Simulation summary

When Zr at the [-111] Σ13 (431) symmetric tilt grain boundary in fcc Cu (most stable site, one solute atom per 0.98 nm²) is calculated with r2SCAN, the nearest Cu neighbor distance of the Zr solute is 2.65 Å, the q_Bader of the Zr solute is 1.61 e and the atomic volume of the Zr solute (Voronoi) is 15.2 Å³.